rev-vdW-DF2 run on MoCl4 adsorbed on the Mo(110) surface precovered with 10.7 × 10^14 CO/cm², supercell area of 1.12 nm² (remark: it may split as it lands; a ligand has nearly left the adsorbed molecule) finished: smallest bond length between Cl of the adsorbate and Mo of the surface = 2.54 angstrom, largest Mo-Cl bond length inside the adsorbate = 2.87 angstrom